formula, space group, system, theory, result
AlGa3Se6, P1, -, PBEsol+D3(BJ), computed lowest direct band-gap energy E_dir 1.054 eV
KAlSbH, R3m, ε_biax = -1% in the (0001) plane, DFT-PBEsol, strain energy 1.443 meV atom⁻¹; average in-plane stress (tensile positive) -0.874 GPa
HgZn2S3, Imm2, -, DFT-PBEsol, E_f -0.61 eV atom⁻¹
ZrSn2Se6, C2/m, -, rVV10, electronic DOS in a window of about ±0.2 eV centered on the Fermi energy 0.219 states/eV per atom; Hill shear modulus 15.56 GPa; polycrystalline Young's modulus (Hill) 40.54 GPa; Poisson's ratio (Voigt–Reuss–Hill average) 0.302